the gas-phase ion-pair formation e⁻ + InH3(NCMe) → InH2(NCMe)⁺ + H⁻ + e⁻, NCMe: acetonitrile; r²SCAN-D4//ωB97X-D3(BJ) (remark: not checked against measurements); thermochemical threshold E_th(0 K) 7.76 eV
gas-phase ion-pair dissociation e⁻ + AlFBr₂ → AlBr₂⁺ + F⁻ + e⁻; B2GP-PLYP-D3(BJ)//ωB97X-D3(BJ) (remark: not checked against measurements); thermochemical threshold E_th(0 K) 10.65 eV
gas-phase dissociative ionization e⁻ + TeH(NMe2) → Te(NMe2)⁺ + H + 2 e⁻; ωB97M-V//ωB97X-D3(BJ) (remark: not checked against measurements; spin-contaminated); thermochemical threshold E_th(0 K) 10.03 eV
NiH⁺ + H + 2e⁻ channel in electron ionization of gaseous NiH₂; ωB97M-V//ωB97X-D3(BJ) (remark: not checked against measurements; a ground state's spin is unsure); thermochemical threshold E_th(0 K) 10.54 eV
CoO⁺ + F + 2e⁻ channel in electron ionization of gaseous CoOF; PBE0-D3(BJ)//ωB97X-D3(BJ) (remark: not checked against measurements); thermochemical threshold E_th(0 K) 13.60 eV
gas-phase dissociative ionization e⁻ + Pt(MeCp)Me2 → PtMe2 + MeCp⁺ + 2 e⁻; PBE0-D3(BJ)//ωB97X-D3(BJ) (remark: not checked against measurements; a ground state's spin is unsure); thermochemical threshold E_th(0 K) 10.19 eV
gas-phase ion-pair formation e⁻ + Zr(OMe)3 → Zr(OMe)2⁺ + OCH3⁻ + e⁻; B2GP-PLYP-D3(BJ)//ωB97X-D3(BJ) (remark: not checked against measurements); thermochemical threshold E_th(0 K) 9.43 eV
gas-phase dissociative ionization e⁻ + SnMeF2 → SnMeF⁺ + F + 2 e⁻; PBE0-D3(BJ)//ωB97X-D3(BJ) (remark: not checked against measurements); thermochemical threshold E_th(0 K) 12.11 eV